Calculated properties

At the ωB97X-D3(BJ) level, gaseous Pt(CO)3(NMe3)⁺ (doublet, cation of: tricarbonyl(trimethylamine)platinum) shows a highest Hirshfeld spin density on any one CO ligand of 0.14 and a Hirshfeld spin population of the NMe3 ligand of 0.12.